Computed values

Task: estimate the B1WC result for MoClI3 (space group #186).
Answer: net moment 0.40 μB per atom